rev-vdW-DF2 predicts that the reaction Ti(HN(CH3)2)(N(CH3)2)(NH2)* → Ti(N(CH3)2)(NH2)* + HN(CH3)2* on N/Ti-terminated TiN(100) has a dTS(Ti-N), breaking bond of 3.54 angstrom, an imaginary frequency of the transition state (magnitude, rigid slab) of 51 cm^-1, a q_ads(TS), net Bader charge of -0.05 e and a zero-point vibrational energy correction to the forward reaction barrier of -0.06 eV.
rev-vdW-DF2 gives the reaction Ti(N(CH3)2)2(Cp)* → Ti(N(CH3)2)(Cp)* + N(CH3)2* on Al-terminated Al3Ti(110) a dTS(Ti-N), breaking bond of 3.85 angstrom, an imaginary frequency of the transition state (magnitude, rigid slab) of 85 cm^-1, a q_ads(TS), net Bader charge of -0.93 e and a zero-point vibrational energy correction to the forward reaction barrier of -0.06 eV.